Computed values

| formula | system | method | remark | result |
|---|---|---|---|---|
| amorphous In-Zn mixed oxide with a molar In-to-Zn ratio of 1:2 | Zn atom (bonded to 4 O; 2.38 Å from the defect) at interstitial H (charge +1; as a hydroxyl; nearest metals Zn at 2.3 Å, Zn at 2.4 Å, Zn at 2.6 Å, Zn at 2.6 Å and Zn at 2.6 Å) | DFT (r2SCAN) | not checked against measurements; a learned potential made the glass; without the cell's charged background, about 0.2 eV higher per unit of positive charge; with the core hole its sign may differ | initial-state Zn 1s binding energy relative to the average for zinc in the defect-free film 0.17 eV; initial-state ΔBE(Zn 1s) vs. the same atom without the defect 0.35 eV |
| gas-phase dissociative ionization e⁻ + Si(NMe2)3(OH) → Si(NMe2)2(OH) + NMe2⁺ (rearranged) + 2 e⁻ | - | ωB97M-V//ωB97X-D3(BJ) | not checked against measurements | thermodynamic threshold energy at 0 K 10.11 eV |
| low-density amorphous InGaZnO₄ (5.53 g/cm³) | O atom (neighbours Zn at 1.89 Å (which has 4 O), Zn at 1.94 Å (4 O), In at 2.19 Å (6 O), In at 2.21 Å (5 O)), defect-free, quenched sample 5, 1 eV broadening, energy scale calibrated to ZnO's measured peak | r2SCAN with half a core hole | such values missed their lab check; a learned potential made the glass | E_onset (O K-edge, σ = 0.25 Mb) 531.52 eV; spectral centroid E_c of the oxygen K-edge absorption in the range 528 to 548 eV 538.89 eV; O K-edge XAS peak position (1st of 3 peaks) 534.4 eV; O K-edge photoabsorption peak location (no. 2 of 3) 537.2 eV; position of the 3rd of 3 oxygen K-edge X-ray absorption peaks 541.2 eV |
| substitutionally Hf-doped Zn₂SnO₄ (P₄₁₂₂) (12.5% of Zn sites, 3.1×10²¹ cm⁻³) | periodic array of neutral dopants, site beside 6 O, at the undoped r2SCAN lattice, site symmetry 1, no spin-orbit coupling | DFT (r2SCAN) | not checked against measurements; another form is close in energy, and other methods may prefer it; the conduction band edge is ill-defined | doping-induced energy shift of the bottom level of the split CB edge manifold -0.662 eV; unfolded spectral weight of the lowest component of the split conduction band minimum 71 %; ΔE_C on doping, 2nd-lowest sublevel of the split edge 1.227 eV; unfolding weight of the second CBM sublevel in order of increasing energy 23 % |